Relaxed structures from a DFT study of the etch step *Hf + *OH + HF(g) + HF(g) → *Hf-F + HF(g) + H2O(g) (HF turning OH into H2O, with a second HF as the proton's relay) on hydroxylated monoclinic HfO2(001), with 7.6 bridging OH per nm²

They can include metastable forms and reference structures, such as a clean host or a free molecule. Learned potentials proposed many of the starting structures, and made any amorphous part.

A slab (F2H18Hf32O72), relaxed in r2SCAN+rVV10 with the first 36 atoms held:
124
Lattice="10.179 0 0 0 10.3684 0 0 0 27.5" pbc="T T F"
H 3.292 1.962 6
H 8.381 1.962 6.001
H 3.289 7.146 6
H 8.379 7.145 6
O 3.831 1.323 6.473
O 8.92 1.323 6.473
O 3.829 6.508 6.472
O 8.919 6.507 6.472
H 0.565 0.193 6.641
H 5.654 0.192 6.641
H 0.564 5.377 6.64
H 5.653 5.374 6.643
O 4.339 3.886 6.775
O 9.429 3.885 6.775
O 4.34 9.069 6.774
O 9.429 9.069 6.774
O 1.188 0.791 7.1
O 6.277 0.791 7.099
O 1.187 5.975 7.099
O 6.276 5.973 7.1
Hf 2.993 4.966 7.691
Hf 8.083 4.966 7.691
Hf 2.994 10.15 7.691
Hf 8.083 10.15 7.691
Hf 5.069 2.405 7.925
Hf 10.159 2.406 7.924
Hf 5.069 7.59 7.924
Hf 10.158 7.59 7.924
O 1.733 3.438 8.218
O 6.823 3.437 8.218
O 1.733 8.621 8.218
O 6.823 8.621 8.218
O 3.591 1.225 9.029
O 8.681 1.225 9.029
O 3.591 6.409 9.028
O 8.681 6.409 9.028
O 4.03 3.885 9.317
O 9.126 3.887 9.312
O 4.035 9.072 9.309
O 9.123 9.071 9.314
O 0.815 1.642 9.834
O 5.904 1.647 9.833
O 0.818 6.824 9.833
O 5.902 6.83 9.836
Hf 2.459 2.773 10.208
Hf 7.555 2.769 10.2
Hf 2.462 7.958 10.2
Hf 7.551 7.955 10.202
Hf 4.7 0.22 10.653
Hf 9.787 0.219 10.656
Hf 4.698 5.4 10.654
Hf 9.797 5.4 10.657
O 6.389 4.258 10.939
O 1.293 9.441 10.947
O 6.395 9.456 10.934
O 1.3 4.255 10.963
O 3.129 1.331 11.6
O 8.219 1.329 11.598
O 3.128 6.513 11.601
O 8.226 6.51 11.592
O 3.622 3.844 11.896
O 8.718 3.837 11.876
O 3.619 9.026 11.865
O 8.708 9.027 11.887
O 0.366 0.912 12.53
O 5.448 0.903 12.534
O 0.369 6.088 12.538
O 5.45 6.078 12.522
Hf 7.141 4.94 12.81
Hf 2.067 4.951 12.849
Hf 2.057 10.137 12.816
Hf 7.142 10.134 12.816
Hf 4.281 2.401 13.283
Hf 9.389 2.405 13.274
Hf 4.277 7.573 13.254
Hf 9.376 7.577 13.267
O 0.873 3.508 13.645
O 5.958 3.491 13.617
O 0.845 8.706 13.624
O 5.965 8.666 13.577
O 2.704 1.288 14.177
O 7.82 1.271 14.169
O 2.713 6.476 14.185
O 7.79 6.456 14.152
O 8.261 3.938 14.431
O 3.169 9.137 14.419
O 3.191 3.973 14.493
O 8.26 9.121 14.479
O 4.998 6.942 15.219
O 5.005 1.735 15.255
O 10.089 1.754 15.286
O 10.065 6.943 15.25
Hf 6.764 2.747 15.525
Hf 1.663 7.936 15.524
Hf 6.749 7.918 15.49
Hf 1.692 2.775 15.572
Hf 3.742 0.204 15.784
Hf 8.838 0.228 15.795
Hf 8.83 5.386 15.781
Hf 3.752 5.439 15.889
O 5.573 4.339 16.303
O 0.464 4.399 16.344
O 5.607 9.598 16.261
O 0.448 9.552 16.37
H 6.213 10.28 16.633
O 2.405 1.288 16.724
O 7.457 1.253 16.716
H 1.087 5.048 16.746
O 2.268 6.445 16.697
O 7.506 6.496 16.692
H 1.076 10.137 16.84
H 6.132 4.858 16.905
O 7.992 3.83 16.984
O 2.906 3.855 17.041
O 2.938 8.993 16.957
O 7.999 8.997 17.113
H 8.69 8.348 17.295
H 3.428 3.217 17.534
H 8.519 3.221 17.507
H 3.396 8.378 17.537
F 4.762 6.414 17.975
H 7.021 8.588 18.118
H 5.458 7.049 18.227
F 6.306 8.194 18.709

A slab (F2H18Hf32O72), relaxed in r2SCAN+rVV10 with the first 36 atoms held:
124
Lattice="10.179 0 0 0 10.3684 0 0 0 25" pbc="T T F"
H 3.292 1.962 6
H 8.381 1.962 6.001
H 3.289 7.146 6
H 8.379 7.145 6
O 3.831 1.323 6.473
O 8.92 1.323 6.473
O 3.829 6.508 6.472
O 8.919 6.507 6.472
H 0.565 0.193 6.641
H 5.654 0.192 6.641
H 0.564 5.377 6.64
H 5.653 5.374 6.643
O 4.339 3.886 6.775
O 9.429 3.885 6.775
O 4.34 9.069 6.774
O 9.429 9.069 6.774
O 1.188 0.791 7.1
O 6.277 0.791 7.099
O 1.187 5.975 7.099
O 6.276 5.973 7.1
Hf 2.993 4.966 7.691
Hf 8.083 4.966 7.691
Hf 2.994 10.15 7.691
Hf 8.083 10.15 7.691
Hf 5.069 2.405 7.925
Hf 10.159 2.406 7.924
Hf 5.069 7.59 7.924
Hf 10.158 7.59 7.924
O 1.733 3.438 8.218
O 6.823 3.437 8.218
O 1.733 8.621 8.218
O 6.823 8.621 8.218
O 3.591 1.225 9.029
O 8.681 1.225 9.029
O 3.591 6.409 9.028
O 8.681 6.409 9.028
O 4.03 3.885 9.317
O 9.126 3.887 9.312
O 4.035 9.072 9.309
O 9.123 9.071 9.314
O 0.815 1.642 9.834
O 5.904 1.647 9.833
O 0.818 6.824 9.833
O 5.902 6.83 9.836
Hf 2.459 2.773 10.208
Hf 7.555 2.769 10.2
Hf 2.462 7.958 10.2
Hf 7.551 7.955 10.202
Hf 4.7 0.22 10.653
Hf 9.787 0.219 10.656
Hf 4.698 5.4 10.654
Hf 9.797 5.4 10.657
O 6.389 4.258 10.939
O 1.293 9.441 10.947
O 6.395 9.456 10.934
O 1.3 4.255 10.963
O 3.129 1.331 11.6
O 8.219 1.329 11.598
O 3.128 6.513 11.601
O 8.226 6.51 11.592
O 3.622 3.844 11.896
O 8.718 3.837 11.876
O 3.619 9.026 11.865
O 8.708 9.027 11.887
O 0.366 0.912 12.53
O 5.448 0.903 12.534
O 0.369 6.088 12.538
O 5.45 6.078 12.522
Hf 7.141 4.94 12.81
Hf 2.067 4.951 12.849
Hf 2.057 10.137 12.816
Hf 7.142 10.134 12.816
Hf 4.281 2.401 13.283
Hf 9.389 2.405 13.274
Hf 4.276 7.573 13.254
Hf 9.376 7.577 13.267
O 0.873 3.508 13.645
O 5.958 3.491 13.617
O 0.845 8.706 13.624
O 5.965 8.666 13.577
O 2.704 1.288 14.177
O 7.82 1.271 14.169
O 2.713 6.476 14.185
O 7.79 6.456 14.152
O 8.261 3.938 14.431
O 3.169 9.137 14.419
O 3.191 3.973 14.493
O 8.26 9.121 14.479
O 4.998 6.942 15.219
O 5.005 1.735 15.255
O 10.089 1.754 15.286
O 10.065 6.943 15.25
Hf 6.764 2.747 15.525
Hf 1.663 7.936 15.524
Hf 6.749 7.918 15.49
Hf 1.691 2.775 15.572
Hf 3.742 0.204 15.784
Hf 8.838 0.228 15.795
Hf 8.83 5.386 15.781
Hf 3.752 5.439 15.889
O 5.573 4.339 16.303
O 0.464 4.399 16.344
O 5.607 9.598 16.261
O 0.448 9.552 16.37
H 6.213 10.28 16.633
O 2.405 1.288 16.724
O 7.457 1.253 16.716
H 1.087 5.048 16.746
O 2.268 6.445 16.697
O 7.506 6.496 16.692
H 1.076 10.137 16.84
H 6.132 4.858 16.905
O 7.992 3.83 16.984
O 2.906 3.855 17.041
O 2.938 8.993 16.957
O 7.999 8.997 17.113
H 8.69 8.348 17.295
H 3.428 3.217 17.534
H 8.518 3.221 17.507
H 3.395 8.378 17.537
F 4.762 6.414 17.975
H 7.021 8.588 18.118
H 5.458 7.049 18.227
F 6.306 8.194 18.709
